compound	space group	method	result	experiment
gadolinium oxyorthosilicate (Gd2SiO5)	No. 15	r²SCAN	ρ_calc 6.32 g/cc; energy relative to competing phases -40 meV/atom; cohesion energy 6.94 eV atom⁻¹	Gd2SiO5 (P21/c): density 6.71 g/cm³ (298 K, Ce-activated)
TiNbAlC	No. 186	r²SCAN	ρ_calc 5.27 g/cc; energy relative to competing phases 0 meV/atom; cohesion energy 6.30 eV atom⁻¹; total density of states (TDOS) at E_F 0.32 per eV per atom	-
LaNi2Rh3	No. 191	r²SCAN	ρ_calc 9.78 g/cc; energy relative to competing phases 6 meV/atom; cohesion energy 5.29 eV atom⁻¹; total density of states (TDOS) at E_F 0.94 per eV per atom	-
Pt4Si	No. 129	r2SCAN+rVV10	ρ_calc 17.63 g/cc; energy relative to competing phases 2 meV/atom; cohesion energy 6.33 eV atom⁻¹; total density of states (TDOS) at E_F 0.45 per eV per atom	-
OsAl3	P63/mmc	r²SCAN	ρ_calc 7.31 g/cc; energy relative to competing phases 5 meV/atom; cohesion energy 5.24 eV atom⁻¹; total density of states (TDOS) at E_F 0.24 per eV per atom	-
calcium-ferrite-type CaGa2O4	-	r²SCAN	ρ_calc 5.63 g/cc; energy relative to competing phases 8 meV/atom; cohesion energy 5.18 eV atom⁻¹	-
hexagonal Laves phase MoBe2	-	r2SCAN+rVV10	ρ_calc 6.11 g/cc; energy relative to competing phases -109 meV/atom; cohesion energy 4.92 eV atom⁻¹; total density of states (TDOS) at E_F 0.31 per eV per atom	density 6.058 g/cm³ (X-ray density)
Ti3Ta2C4	No. 12	r²SCAN	ρ_calc 8.84 g/cc; energy relative to competing phases 35 meV/atom; cohesion energy 7.60 eV atom⁻¹; total density of states (TDOS) at E_F 0.28 per eV per atom	-
Mg3CdTe4	P-4m2	r2SCAN+rVV10	ρ_calc 4.29 g/cc; energy relative to competing phases 2 meV/atom; cohesion energy 3.00 eV atom⁻¹	-
YCo2Ge2	No. 139	r²SCAN	ρ_calc 7.40 g/cc; energy relative to competing phases -67 meV/atom; cohesion energy 4.82 eV atom⁻¹; total density of states (TDOS) at E_F 0.48 per eV per atom	-
CuZn2AlS4	I-42m	r2SCAN+rVV10	ρ_calc 3.87 g/cc; energy relative to competing phases 1 meV/atom; cohesion energy 3.91 eV atom⁻¹	-
La3SbSe2	No. 12	r²SCAN	ρ_calc 6.28 g/cc; energy relative to competing phases 5 meV/atom; cohesion energy 5.25 eV atom⁻¹; total density of states (TDOS) at E_F 0.47 per eV per atom	-
TbDy2Ru	No. 62	r²SCAN	ρ_calc 9.22 g/cc; energy relative to competing phases -1 meV/atom; total density of states (TDOS) at E_F 0.61 per eV per atom	-
LiMgPtGe	No. 216	r²SCAN	ρ_calc 8.36 g/cc; energy relative to competing phases -10 meV/atom; cohesion energy 3.86 eV atom⁻¹; total density of states (TDOS) at E_F 0.28 per eV per atom	-
Ti8O13	No. 148	r²SCAN	ρ_calc 4.08 g/cc; energy relative to competing phases 29 meV/atom; cohesion energy 6.73 eV atom⁻¹	-
Zr5Rh2	No. 15	r²SCAN	ρ_calc 7.36 g/cc; energy relative to competing phases 72 meV/atom; cohesion energy 6.05 eV atom⁻¹; total density of states (TDOS) at E_F 1.05 per eV per atom	-